[r²SCAN+rVV10] a free-standing (011) film of 4 cation layers cut from polar orthorhombic (Pca21) ZrO2, polar axis c, with 1 × (OH⁻ added on the positive face and H⁺ added on the negative face) per 38 Å² cell (remark: not checked against measurements; rough, as the bare film leaves this phase): reaction energy ΔE per +/− charge pair deposited on the surfaces of the adsorbate-free slab, with H₂O as reactant (negative if downhill) = -0.867 eV
[PBEsol on r²SCAN+rVV10 geometries] unsupported 6-cation-layer HfO₂ (001) slab cleaved from the tetragonal P42/nmc phase, indexing cell 3.6 Å × 3.6 Å × 5.2 Å, H₂O uptake of 3 per 25 Å² per side (remark: the same calculation in r2SCAN+rVV10 missed its lab check; the film left that phase as it relaxed, and what it became depends on the search): binding energy per adsorbed H₂O relative to the pristine film (negative for favorable binding) = -1.211 eV